Calculated properties

Within r2SCAN+rVV10, TlCuPuSeS2 (P21/m) is found to have a site moments (Cu) of -0.09 μB, a site moments (Pu) of 4.22 μB and a site moments (Se) of -0.08 μB.
Al2 Pt1 Zr1 (Cmcm, orthorhombic) was studied in DFT (r2SCAN), where its mean Bader basin volume (Zr) equals 15.2 Å³, its mean Bader basin volume (Pt) equals 32.5 Å³ and its mean Bader basin volume (Al) equals 10.3 Å³.
Within DFT (r2SCAN), melilite-type Sm2Be2GeO7 is found to have a mean electron effective mass of 0.53 electron masses.
Within r2SCAN+rVV10, Bi3 Cs3 S8 Sn1 (R-3m, rhombohedral) is found to have a band centre from the valence band top (filled shells, Sn 5s) of -7.63 eV, an electrons per atom (filled shells, Sn 5p) of 2.0, an electrons per atom (filled shells, S 3p) of 4.8 and a band centre from the valence band top (filled shells, S 3p) of -1.87 eV.
Ba1 In2 Pt2 (I4/mmm, tetragonal) was studied in DFT (r2SCAN), where its resistivity times mean free path along worst axis equals 20.0 ×10⁻¹⁶ Ω m².
Ca6 Sr5 (Immm, orthorhombic) was studied in DFT (r2SCAN), where its net magnetic moment equals 0.01 μB per atom.
CaHf(BO3)2 (R-3) was studied in DFT (r2SCAN), where its gap slope with pressure equals 14.1 meV/GPa, its calculated gap slope with log volume equals -1.67 eV, its calculated least direct gap slope with log volume equals -1.67 eV and its hydrostatic bulk modulus equals 118 GPa.
Ta5AuS (F-43m) was studied in DFT (r2SCAN), where its bulk modulus equals 199 GPa.
Within DFT (r2SCAN), Ba4 Mg1 Sr1 (P4/mmm, tetragonal) is found to have a net magnetic moment of 0.06 μB per atom.
Na2HgZrSe4 (P2/m) was studied in r2SCAN + SOC, where its valence spin splitting equals 0.00 meV, its valence spin splitting coefficient α equals 0.00 eV Å, its conduction spin splitting equals 0.00 meV and its conduction spin splitting coefficient α equals 0.00 eV Å.
Within DFT (r2SCAN), Cu1 La2 O6 Zn1 (R-3, rhombohedral) is found to have a field gradient Vzz (O) of 11.4 ×10²¹ V/m², a field gradient's asymmetry (O) of 0.06, a quadrupole coupling size (O) of 7.03 MHz and a highest NQR line (O) of 2.11 MHz.
Pt1 Rh1 Zn1 Zr1 (I-4m2, tetragonal) was studied in DFT (r2SCAN), where its mean Bader charge (Zr) equals 1.78 e, its mean Bader charge (Rh) equals -0.78 e, its mean Bader charge (Pt) equals -1.27 e and its mean Bader charge (Zn) equals 0.27 e.
Bi1 Ni2 Te3 (C2/m, monoclinic) was studied in r2SCAN+rVV10, where its unscreened plasma energy of free electrons equals 3.43 eV, its least unscreened plasma energy over polarisations equals 2.45 eV, its lowest plasmon equals 17.49 eV, its plasmonic quality −ε1/ε2 at 633 nm equals 0.26, its sunlight absorbed by an opaque piece equals 38 % and its daylight through a 10 nm film equals 22 %.
Ge13 P1 Rh1 Si17 (P1, triclinic) was studied in DFT (r2SCAN), where its formation energy equals 0.00 eV per atom.
Fe1 Ge2 La2 (C2/m, monoclinic) was studied in DFT (r2SCAN), where its elastic constant (C46) equals 5.4 GPa.
Ni5 P2 Sr1 (Immm, orthorhombic) was studied in DFT (r2SCAN) (remark: metallic, and in good metals electrons carry most of the heat), where its bulk over shear modulus equals 1.97, its longitudinal sound speed equals 5.51 km/s, its transverse sound speed equals 3.03 km/s, its mean sound speed equals 3.38 km/s, its Debye temperature equals 421 K and its minimum lattice thermal conductivity equals 1.1 W/(m K).